Calculated properties

formula; space group; system; theory; formation energy from the elements [eV/atom]; lab value
rhombohedral Ag3PdBr8; R-3m; -; r2SCAN+rVV10; -0.32; -
Co2MnGa0.75Sb0.25; Fm-3m; random alloy; r2SCAN meta-GGA; -0.21; -
Sr(ClO4)2·4H2O; P-1; -; r2SCAN+rVV10; -0.94; Sr(ClO4)2(H2O)4 (phase not stated): formation enthalpy = -1962.3 kJ/mol (298 K)
monoclinic PtV2S6; C2/m; -; r2SCAN+rVV10; -0.81; -
C8H7EuO9S; P-1; -; r2SCAN+rVV10; -0.97; -
monoclinic YInI4; C2/m; -; r2SCAN+rVV10; -1.21; -
tetragonal BaVP; P4/nmm; -; r2SCAN+rVV10; -0.94; -
orthorhombic-I HfO2; Pbca; -; r2SCAN meta-GGA; -3.79; HfO2 (monoclinic, P21/c): formation enthalpy = -1144.7 kJ/mol (298 K)
(AlxSc1−x)2O3 (x = 0.625); R-3c; randomly mixed alloy; r2SCAN meta-GGA; -3.43; -
CdSn0.5Ge0.5As2; I-42d; random alloy; r2SCAN+rVV10; -0.15; -
orthorhombic Ra(NH3)2(BH4)2; Pnc2; -; r2SCAN+rVV10; -0.42; -
monoclinic CaCr(PO4)2; C2/m; -; r2SCAN meta-GGA; -2.59; -